First-principles data

Calculations on NaTlRuBr6 (C2) with r2SCAN+rVV10 shifted to the HSE06 gap yield a refractive index at long wavelengths of 2.43, an electronic permittivity of 5.89, a refractive index at 589 nm of 2.54, a birefringence at long wavelengths of 0.119, a birefringence at 589 nm of 0.686 and an onset of direct absorption at 1 per μm of 1.26 eV.
Calculations on garnet-type Li3Nd3W2O12 with r2SCAN shifted to the HSE06 gap (remark: 4f levels left out) yield a refractive index at long wavelengths of 2.07, an electronic permittivity of 4.28, a refractive index at 589 nm of 2.12, a Abbe number of 28, an onset of direct absorption at 1 per μm of 5.11 eV and a calculated onset above band gap of 0.32 eV.